{"formula": "Pd8Cu", "case": "(110) film, about 12 Å thick ({100} on the underlying cubic axes), with Ni for the outermost Pd", "xc": "HSE", "total magnetic moment per atom [Bohr magnetons per atom]": 0.4}
{"formula": "Sr2CaSbBr3", "sg": "P4/mmm", "case": "neutral Ca vacancy, 28-atom cell", "xc": "HSE", "remark": "doubtful: the moment doesn't fit the electron count, so bands are partly filled on this k-mesh", "computed largest spacing between adjacent energy levels near the Fermi level [eV]": 2.012, "computed gap between the highest occupied and lowest unoccupied levels [eV]": 0.000, "total magnetic moment per cell [μB]": 1.5, "maximum site-projected spin moment [μB]": 0.337}
{"formula": "RuNi5Al6", "sg": "Cmmm", "case": "(010) surface, 18.4 Å film", "xc": "GGA-PBEsol", "surface energy γ [J/m²]": 1.9}
{"formula": "Ga3PAs2", "sg": "Pm", "xc": "r²SCAN", "formation energy [eV atom⁻¹]": -0.5}
{"formula": "La8AsTe4S3", "sg": "R-3m", "case": "neutral As self-interstitial, 32-atom cell, from the pure elements", "xc": "PET-OMAD-S (machine-learned potential)", "formation energy E_f [eV]": 1.3}
{"formula": "KMnSb", "sg": "P4/nmm", "case": "(100) surface, 9.1 Å film", "xc": "r²SCAN", "remark": "not the ground state", "computed band gap [eV]": 0.0}
{"formula": "MgYCuP2", "sg": "P3m1", "case": "(11-20) surface, 16.0 Å film", "xc": "WC", "remark": "doubtful: it includes the strain energy of another functional's geometry", "surface energy γ [J/m²]": 1.2}
{"formula": "ordered AgAlS0.5Se1.5", "sg": "C2", "xc": "WC", "remark": "doubtful", "hole effective mass (harmonic mean over directions) [mₑ]": 0.475}
{"formula": "Sc4Zr", "sg": "C2/m", "case": "Hf substituting for Sc, 1 in 24", "xc": "r²SCAN", "substitutional energy [eV]": 0.1}
{"formula": "Hf4InC2Sb", "sg": "P-6m2", "case": "(11-20) surface, 5.0 Å film", "xc": "r²SCAN", "electronic DOS in a window of about ±0.2 eV centered on the Fermi energy [states/eV per atom]": 0.488}
{"formula": "TiIrCo6", "sg": "P4/mmm", "case": "neutral Co vacancy (next to 8 Co and 4 Ti), 32-atom cell", "xc": "GGA-PBEsol", "electronic DOS in a window of about ±0.4 eV centered on the Fermi energy [states/eV per atom]": 1.437, "degree of spin polarisation around EF [%]": 1.69, "total magnetic moment per cell [μB]": 8.898, "maximum site-projected spin moment [μB]": 0.940}
{"formula": "Cu5Si", "sg": "Cm", "case": "neutral Si antisite on the Cu site (site 3 of 5), 36-atom cell", "xc": "r²SCAN", "mean outward NN displacement Δr around the defect [angstrom]": -0.005, "displacement d_max of the most displaced host atom [angstrom]": 0.094}